DFT results

compound & space group & functional & net magnetic moment [μB per atom] \\
\hline
Ba$_{4}$LuRe$_{2}$O$_{12}$ & R-3m & r²SCAN & 0.05 \\
Cs2ReBr5Cl & I4mm & r2SCAN+rVV10 & 0.00 \\
C$_{4}$H$_{4}$N$_{2}$O$_{10}$V$_{4}$Zn & Cmcm & r2SCAN+rVV10 & 0.08 \\
TiNb$_{3}$V & P2$_{1}$/m & r²SCAN & 0.00 \\